Simulation summary

At the PBE+D3(BJ) level, a nanosheet of SeTeW (P-3m1) (3-layer) shows a calculated minimum direct band gap of 0.912 eV.
According to PET-OMat-S (machine-learned potential), the (10-10) surface of CNb2 (P-3m1) (10.8 Å slab) has a surface energy of 2.76 J/m2.